rhombohedral In2Ga2PAs3 (No. 160), neutral As-on-In antisite (next to 4 As), 32-site supercell, all Δμ = 0 relative to the elemental phases by MACE-MPA-0 (machine-learned potential) → E_form 1.19 eV
trigonal niobium disilicide (No. 153), neutral Si-on-Nb antisite, Nb-rich environment, 27 atoms per supercell by PBEsol → E_form 5.21 eV
orthorhombic LaAsTe (No. 62), neutral As-on-Te antisite, 24-site supercell, all Δμ = 0 relative to the elemental phases by PBE (remark: doubtful: it includes the strain energy of another functional's geometry) → E_form 1.10 eV
TiSiC2 (P63mc), neutral C vacancy (next to 3 Si and 1 Ti), 32-atom cell, from the pure elements by LDA (remark: doubtful: it includes the strain energy of another functional's geometry) → E_form 1.97 eV
trigonal Hg6Se5Te (No. 156), neutral Hg vacancy (site 3 of 6), 36-site supercell, all Δμ = 0 relative to the elemental phases by r2SCAN → E_form 1.97 eV
monoclinic indium disilicate (No. 12), neutral O vacancy (site 2 of 3), 33-site supercell, all Δμ = 0 relative to the elemental phases by LDA (remark: doubtful: it includes the strain energy of another functional's geometry) → E_form 5.88 eV
triclinic GaAlAs2 (No. 1), neutral Al vacancy (site 2 of 3), 24-site supercell, all Δμ = 0 relative to the elemental phases by LDA → E_form 3.74 eV
rhombohedral TiTaC2 (No. 166), neutral Ti vacancy, 28-site supercell, all Δμ = 0 relative to the elemental phases by PET-OMAD-S (machine-learned potential) → E_form 6.74 eV
tetragonal RuNiAl2 (No. 123), neutral Ni-on-Al antisite, 32-site supercell, all Δμ = 0 relative to the elemental phases by PBEsol → E_form 1.73 eV
kochkarite (PbBi4Te7) (P-3m1), neutral Bi-on-Te antisite (site 3 of 4), 36-atom cell, from the pure elements by PBE+D3(BJ) → E_form 0.91 eV
trigonal SnSi4C5 (No. 156), neutral Li interstitial, 30-site supercell, all Δμ = 0 relative to the elemental phases by MACE-MPA-0+D3(BJ) (machine-learned potential) → E_form 1.07 eV
Cd2Hg3ZnTe6 (P3m1), neutral Cd-on-Hg antisite (site 2 of 3), 36-atom cell, from the pure elements by MACE-MPA-0 (machine-learned potential) → E_form -0.60 eV